compound  space group  case  method  remark  result
anatase TiO$_{2}$ co-doped with 2 Zn and 4 Sb on Ti sites per 12 formula units  -  lowest arrangement found, stress-free, space group Cc, the ideal anatase cell's axes a ≤ b, single domain at 0 K and fixed strain  r2SCAN+rVV10 with PBEsol's Born charges and ε∞  this method missed its lab check  mean static dielectric constant ε$_{0}$ 22.5; static relative permittivity along the a axis 19.8; b-axis static dielectric constant 32.4; c-axis static κ 15.4
monoclinic-phase ZrO$_{2}$($\bar{1}$11) with no adsorbates  -  reaction ZnEt* → Zn* + Et* (further dissociation; following ZnEt2 → ZnEt* + Et*; the grafted Zn is bonded to one O of the surface), A = 1.33 nm² per surface cell  ωB97M-V//r2SCAN+rVV10  not checked against measurements  energy of the products relative to the reactants 2.17 eV
low quartz (SiO$_{2}$)  -  Na–Al complex (Na$_{i}$–Al$_{Si}$), charge -1, spin 1/2, about C1 symmetry, nucleus: O with 1 Si at 1.65 Å, 1 Al at 1.72 Å and 1 Na at 2.19 Å, 1.65 Å from the atom with the most spin  PBEsol on HSE06 geometries  this charge is never the stable one  isotropic hyperfine interaction with the oxygen-17 nucleus -29.9 MHz; ¹⁷O anisotropic HFCC A$_{aniso}$ (A∥ = A$_{iso}$ + 2A_aniso) -3.05 MHz; ¹⁷O nuclear quadrupole coupling e²Qq/h -4.29 MHz; atomic spin population (Voronoi partitioning) 0.026 electrons
amorphous Ga-Zn oxide (Ga:Zn = 2:1)  -  Zn atom (bonded to 4 O at 1.89 to 2.02 Å), defect-free, quenched sample 3  LAK on r2SCAN geometries  such values missed their lab check; a learned potential made the glass  ⁶⁷Zn quadrupolar coupling constant C_Q 18.2 MHz
Mo  Im-3m  kink in the step along [1-11] on the (110) surface, unreconstructed, from the vicinal (17 14 -5) and (15 10 -3) surfaces with kinks 11.7 and 9.9 Å apart and terraces 9.1 and 8.7 Å wide, mean of its two sorts of kink  RPBE on rescaled PBEsol geometries  the same calculation in r2SCAN+rVV10 missed its lab check  average thermal kink spacing estimated at 25 °C for non-interacting kinks 6100 nm; average thermal kink spacing estimated at 200 °C for non-interacting kinks 120 nm
Si(111), with one H on each top Si atom  -  etch step Cl2(g) → Cl (on a further Si) + Cl (on its neighbour Si), with the surface's Si-Si and Si-Si parted, and Si-H formed (the first reaction of Cl2 near the Si-Si back bond of (*Si)3SiH), 1.15 nm² cell  r2SCAN+rVV10  -  zero-point energy correction to the activation barrier, relative to the adsorbed state -0.01 eV; zero-point correction to the apparent activation barrier, measured from the separated reactants 0.01 eV; zero-point energy correction to the pre-reaction adsorption energy 0.02 eV; zero-point energy correction to the reaction energy, from separated reactants to product 0.03 eV
bare Ge(100), with buckled dimers (p(2×2))  -  surface Ge atom (bonded to H and 3 Ge; 0.7 Å below the adsorbate-free surface's top heavy atom) beside intact adsorbed SiHMe3, coverage 0.78 per nm²  PBEsol ΔSCF on r2SCAN+rVV10 geometries  its lab check passed, but had no case like this; a 3p hole stands in for the 3d one  Ge 3d5/2 BE (vs. E$_{vac}$ of the adsorbate-free surface, one-point calibration to experiment) 34.13 eV; Ge 3d5/2 chemical shift referenced to the substrate's own Ge 3d5/2 line 0.31 eV
restructured form of adsorbate-free C54-TiSi$_{2}$(001) after adsorbing 7.7 Br per nm²  -  removal of one surface atom as TiBr(g), surface area of 1.57 nm² per cell  rev-vdW-DF2//r2SCAN+rVV10  not checked against measurements; a rebuilt layer, which a real surface needn't reach; an upper bound  energy cost of removal at the easiest site found, with any ligands abstracted from the surface 5.76 eV